formula; symmetry; system; functional; remark; result
CsGa7; R-3m; uniaxial strain ∥ [1-100]: -4.5%, transverse dimensions constant; PBEsol; -; "electronic density of states near the Fermi level (within about 0.4 eV) 0.150 states/eV per atom; E_strain 13.56 meV/atom; uniaxial normal stress (compression negative) -4.383 GPa"
TiP; P-6m2; -; AM05; -; "electronic density of states near the Fermi level (within about 0.4 eV) 0.882 states/eV per atom; spin polarization ratio near the Fermi energy -0.32 %; largest atomic spin magnetic moment 0.356 Bohr magnetons"
WMo3Te8; Pm; -; r2SCAN; -; electronic density of states near the Fermi level (within about 0.4 eV) 0.307 states/eV per atom
ordered NbWSe2.5Te1.5; P3m1; -; rev-vdW-DF2; -; electronic density of states near the Fermi level (within about 0.4 eV) 0.445 states/eV per atom
V2Pt3SSe9; P3m1; +2.25% shear strain between [0001] and [1-100]; LDA; -; "electronic density of states near the Fermi level (within about 0.4 eV) 0.494 states/eV per atom; spin polarization ratio near the Fermi energy 62.62 %; largest atomic spin magnetic moment 1.497 Bohr magnetons"
Au2Ni2Pd2InGe; P3m1; -; PBEsol; doubtful; electronic density of states near the Fermi level (within about 0.4 eV) 0.780 states/eV per atom
Mo4AlC3; P63/mmc; -; rSCAN; -; electronic density of states near the Fermi level (within about 0.4 eV) 0.627 states/eV per atom
WTiRh3Al7; P312; -; PBEsol; -; electronic density of states near the Fermi level (within about 0.4 eV) 0.728 states/eV per atom
CrWVO6; P-421m; +1.2% biaxial strain parallel to (001); PBEsol; -; "electronic density of states near the Fermi level (within about 0.4 eV) 0.367 states/eV per atom; spin polarization ratio near the Fermi energy 38.85 %; largest atomic spin magnetic moment 2.709 Bohr magnetons; E_strain 3.365 meV/atom; direction-averaged in-plane stress σip (positive for tension) 4.714 GPa"
ZrTi6PtSi8; Pm; -; r2SCAN; -; electronic density of states near the Fermi level (within about 0.4 eV) 0.478 states/eV per atom
CoAg; R-3m; spins ferromagnetic; r2SCAN; -; "electronic density of states near the Fermi level (within about 0.4 eV) 0.602 states/eV per atom; spin polarization ratio near the Fermi energy -58.80 %; largest atomic spin magnetic moment 1.982 Bohr magnetons"
Li6CoMnN4; I222; -; AM05; doubtful; electronic density of states near the Fermi level (within about 0.4 eV) 0.396 states/eV per atom
ordered WGe0.5Si1.5; Pm; -; RPBE; -; electronic density of states near the Fermi level (within about 0.4 eV) 0.152 states/eV per atom
LuMn4Al8; I4/mmm; -; AM05; -; electronic density of states near the Fermi level (within about 0.4 eV) 0.667 states/eV per atom
HfTaMoC3; C2/m; -; LDA; -; electronic density of states near the Fermi level (within about 0.4 eV) 0.393 states/eV per atom
PtCu5Sn6; C2/m; +1% biaxial strain parallel to (001); PBEsol; -; "electronic density of states near the Fermi level (within about 0.4 eV) 0.340 states/eV per atom; E_strain 1.534 meV/atom; direction-averaged in-plane stress σip (positive for tension) 1.468 GPa"